Compound & Symmetry & Case & Functional & Remark & Result \\
\hline
M'-type LuTaO4 & - & - & r²SCAN & - & bulk modulus 149 GPa \\
intermetallic ZrTi2Ni9 & R-3m & (0001) facet, thickness t = 6.2 Å & HSE06 & - & work function 4.87 eV \\
Ag2CdGeS4 & I-42m & (1 0 0) facet, thickness t = 13.9 Å & HSE06 & - & electron affinity 5.10 eV \\
ZrSi3O8 & Cmmm & neutral Si vacancy (site 2 of 2), simulation box of 24 atoms & PBE0 & doubtful: the run may have ended in a false, metastable or unconverged electronic or spin state & calculated widest gap near the Fermi level 4.654 eV; calculated gap between filled and empty levels 0.219 eV; net spin moment of the cell 1.999 μB; largest spin moment on one atom 0.767 μB \\
Y8CGe3Te4 & R-3m & neutral Y self-interstitial, 32 atoms per supercell, pure elements as reference & LDA & doubtful: it includes the strain energy of another functional's geometry & formation energy 0.94 eV \\
BaSnS3 (barium tin sulfide) & Pnma & (0 1 0) facet, thickness t = 5.9 Å & HSE06 & - & calculated smallest direct gap 2.879 eV \\
ordered Zr0.8Ti0.2C & I4/mmm & (1 1 0) facet, thickness t = 9.2 Å & r²SCAN & - & mean distance to the nearest neighbour 2.235 Å; distance between the film's outermost nuclei 7.000 Å; shortest distance between two atoms 2.069 Å \\
Sr2P2O7 & C2/m & (1 1 0) facet, thickness t = 11.4 Å & HSE12s & - & calculated band gap 5.93 eV \\
TiTe2 (titanium telluride) & P63mc & S-for-Te substitution (site 1 of 2), site fraction 1/16 & r²SCAN+D3(BJ) & - & substitution energy -1.09 eV \\
WMo3S2Se6 & Pmm2 & V substituting for Mo (site 2 of 3), 1 in 6 & PBEsol & doubtful: it includes the strain energy of another functional's geometry & substitution energy 0.03 eV \\
ordered ZrTe2.5S0.5 & Pm & - & HSE06+D3(BJ) & doubtful: it includes the strain energy of another functional's geometry & formation energy -0.94 eV/atom \\
Ba2Ag3ZnAl4 & P-4m2 & neutral Zn vacancy, 40-atom cell & PBEsol & - & density of states within about 0.4 eV of the Fermi level 0.638 states/eV per atom \\